## double perovskite CoNbO₆Sr₂ (Fm3̄m), neutral native oxygen interstitial (Oᵢ), cell size N_atoms = 40
DFT-r2SCAN results
largest shift of a host atom: 0.507 Å

## Ca₄Cu (P1̄), neutral calcium vacancy (V(Ca)) (10-fold site), cell size N_atoms = 30
DFT-r2SCAN results
largest shift of a host atom: 0.701 Å

## Ca4Ag3Bi8 (P-4m2), neutral Bi-on-Ag antisite (site 2 of 3), 30-atom cell
DFT-PBEsol results
largest shift of a host atom: 0.278 Å

## Ti2SbTe2 (R-3m), neutral Sb interstitial, 35-atom cell
r2SCAN+D3(BJ) results
largest shift of a host atom: 0.205 Å

## K2CdN12 (C2/m), neutral O interstitial, 45-atom cell
DFT-PBEsol results
largest shift of a host atom: 1.998 Å

## Cl₅FRb₂Re (I4mm), neutral rhenium vacancy (V(Re)), cell size N_atoms = 36
DFT-r2SCAN results
largest shift of a host atom: 0.867 Å

## C₄HfNb₅ (P1̄), neutral native hafnium interstitial (Hfᵢ), cell size N_atoms = 30
DFT-r2SCAN results
largest shift of a host atom: 2.464 Å

## AlSb₄SnZr₁₀ (C2), neutral native antimony interstitial (Sbᵢ), cell size N_atoms = 32
DFT-r2SCAN results
largest shift of a host atom: 1.232 Å

## MnO₂ (Pnnm), neutral native oxygen interstitial (Oᵢ), cell size N_atoms = 24
DFT-PBEsol results
largest shift of a host atom: 0.571 Å

## CuGaMn₄Se₈ (I4̄m2), neutral interstitial nitrogen (Nᵢ), cell size N_atoms = 28
DFT-PBEsol results
largest shift of a host atom: 0.816 Å

## C₅Si₄W (R3m), neutral native tungsten interstitial (Wᵢ), cell size N_atoms = 40
DFT-r2SCAN results
largest shift of a host atom: 0.270 Å

## Al₄NiRh₂ (R3̄m), neutral native nickel interstitial (Niᵢ), cell size N_atoms = 28
DFT-r2SCAN results
largest shift of a host atom: 2.857 Å

## AlCsF₆Hg (P312), neutral native cesium interstitial (Csᵢ), cell size N_atoms = 27
DFT-HSE06 results
largest shift of a host atom: 0.902 Å

## Ca₃Ga₂Ge₂ (Immm), neutral native gallium interstitial (Gaᵢ), cell size N_atoms = 35
DFT-r2SCAN results
largest shift of a host atom: 1.221 Å

## C₆CoCs₂LiN₆ (Fm3̄m), neutral native carbon interstitial (Cᵢ), cell size N_atoms = 32
DFT-HSE06 results
largest shift of a host atom: 0.419 Å

## HfNi6Si4 (P-6m2), neutral H interstitial, 33-atom cell
DFT-r2SCAN results
largest shift of a host atom: 0.118 Å

## BeCd₃S₂Te₂ (R3m), neutral beryllium vacancy (V(Be)), cell size N_atoms = 32
DFT-r2SCAN results
largest shift of a host atom: 0.154 Å

## B₂Ir₃ (Fdd2), neutral interstitial nitrogen (Nᵢ), cell size N_atoms = 30
DFT-r2SCAN results
largest shift of a host atom: 1.150 Å

## CaO₄Sr₃ (Pm3̄m), neutral interstitial helium (Heᵢ), cell size N_atoms = 32
DFT-HSE06 results
largest shift of a host atom: 0.208 Å

## Hf2Zr3Sb3 (P63/mcm), neutral H interstitial, 32-atom cell
DFT-r2SCAN results
largest shift of a host atom: 0.209 Å

## Cl₆IrNaRb₂ (I4/m), neutral native chlorine interstitial (Clᵢ), cell size N_atoms = 30
DFT-PBEsol results
largest shift of a host atom: 0.876 Å

## monoclinic FeNbO₄ (P2/c), neutral interstitial hydrogen (Hᵢ), cell size N_atoms = 24
DFT-r2SCAN results
largest shift of a host atom: 0.205 Å

## Ni₂RuSc₅ (I4/mcm), neutral interstitial boron (Bᵢ), cell size N_atoms = 32
DFT-r2SCAN results
largest shift of a host atom: 0.290 Å

## Se₅TeY₅ (P1̄), neutral interstitial krypton (Krᵢ), cell size N_atoms = 33
DFT-r2SCAN results
largest shift of a host atom: 0.404 Å

## MoO3 (Pnna), neutral O vacancy (next to 1 Mo), 32-atom cell
DFT-PBEsol results
largest shift of a host atom: 0.775 Å

## BaNpP2O8 (C2/c), neutral Ba vacancy, 48-atom cell
DFT-PBEsol results
largest shift of a host atom: 0.139 Å

## Ca2Ir4ZnGa3 (P-4m2), neutral H interstitial, 40-atom cell
DFT-r2SCAN results
largest shift of a host atom: 0.379 Å

## CoRb₂Se₂ (Ibam), neutral native cobalt interstitial (Coᵢ), cell size N_atoms = 30
DFT-r2SCAN results
remark: not the ground state
largest shift of a host atom: 1.068 Å

## Al₂BFe₆ (P6̄2m), neutral iron vacancy (V(Fe)) (14-fold site), cell size N_atoms = 27
DFT-r2SCAN results
largest shift of a host atom: 0.147 Å

## In5As2Sb3 (C2/m), neutral O interstitial, 30-atom cell
DFT-PBEsol results
largest shift of a host atom: 0.885 Å

## In3AlN2P2 (Pmm2), neutral P-on-Al antisite, 32-atom cell
DFT-r2SCAN results
largest shift of a host atom: 0.707 Å

## NiRh (I4₁/amd), neutral interstitial hydrogen (Hᵢ), cell size N_atoms = 36
DFT-r2SCAN results
largest shift of a host atom: 0.042 Å